First-principles data

Cr2Ni13 in P-1, neutral Ni vacancy (site 7 of 7), 30-atom cell, Ni-rich
functional: HSE06 hybrid DFT
remark: doubtful: it includes the strain energy of another functional's geometry
formation energy E_f: -9.70 eV